When ordered In0.75Ga0.25Te0.75Se0.25 (space group Cm) (uniaxial [010] strain of -1.5%) is calculated with PET-OMAD-S (machine-learned potential), the strain energy is 0.951 meV/atom and the longitudinal stress in uniaxial tension (+) or compression (−) is -0.745 GPa.

We ran PET-MAD-S 1.6 (machine-learned potential) on Hf4AlC2Se (space group P-6m2) (+0.75% biaxial strain in the (0001) plane) and found that its strain energy is 1.629 meV/atom and its ⟨σ∥⟩ (tension positive) is 2.143 GPa.

When fcc ruthenium (+1% (111) biaxial strain, out-of-plane dimension fixed) is calculated with GFN1-xTB (tight binding), the strain energy is 5.465 meV/atom and the ⟨σ∥⟩ (tension positive) is 5.128 GPa.

We ran PET-OMat-S (machine-learned potential) on A15 Nb3Pt (biaxial ε∥ = -1%, (110) plane) and found that its strain energy is 3.556 meV/atom and its ⟨σ∥⟩ (tension positive) is -3.323 GPa.

When anticotunnite lithium oxide (+1.5% strain along the [001] axis, no transverse cell relaxation) is calculated with PBEsol, the strain energy is 0.469 meV/atom and the longitudinal stress in uniaxial tension (+) or compression (−) is 2.136 GPa.

When ScOI (scandium oxyiodide) (space group C2/m) (biaxial ε∥ = -3%, (100) plane) is calculated with HSE06+D3 (remark: doubtful: two programs disagree under rVV10), the strain energy is 21.85 meV/atom.

When Ba4SnGe3O12 (space group P1) (-2% biaxial strain in the (001) plane) is calculated with HSE06 (remark: doubtful: two programs disagree under PBEsol), the strain energy is 5.184 meV/atom.

When ordered In0.4Ga0.6As (space group Imm2) (biaxial ε∥ = +1%, (001) plane) is calculated with PBEsol, the strain energy is 1.321 meV/atom and the ⟨σ∥⟩ (tension positive) is 0.901 GPa.